LDA gives Cd2As3P (space group C2) a formation energy from the elements of -0.03 eV/atom.
GGA-PBE predicts that Ni<sub>2</sub>Pt<sub>2</sub>Si<sub>3</sub>Ge (space group I4mm) (remark: doubtful: it includes the strain energy of another functional's geometry) has a formation energy from the elements of -0.39 eV/atom.